Computed values

Q: What does r2SCAN+rVV10 give for GeCl2 (Pnma)?
A: The average volume per atom is 25.1 A^3/atom.

Q: What does DFT (r2SCAN) give for Li2MoF5 (C2/m)?
A: The maximum atomic magnetic moment μ_max is 1.67 μB, the saturation magnetisation μ_0M_s is 0.00 T and the magnetic energy difference ΔE = E_other − E_FM (lowest-energy other order) is -57 meV per magnetic atom.

Task: estimate the Boltzmann equation in PET-MAD (on a structure that the potential relaxed and DFT didn't) result for scheelite-type BaWO₄ (temperature: 600).
Answer: isotropic average of the lattice thermal conductivity κ_l at 600 K from MLP-based BTE calculations 1.30 W/(m K), κ_ph at 600 K along the most thermally conductive direction, from the BTE using a machine learning potential (MLP) 1.40 W/(m K), lattice thermal conductivity along the least conductive direction at 600 K (BTE, machine-learned potential) 1.10 W/(m K), lattice thermal conductivity anisotropy ratio κ_max/κ_min at 600 K (BTE, machine-learned potential) 1.29, isotropic average of κ_l at 600 K in the absence of isotopic disorder (MLFF-based Boltzmann transport calculation) 1.30 W/(m K) and average phonon linewidth as a percentage of frequency at 600 K from a BTE calculation with a machine learning potential (MLP) 6.4 %

Q: What does hybrid DFT (HSE06) give for Sr3ScSbSe3 (P4/mmm)?
A: The computed smallest direct gap is 0.51 eV.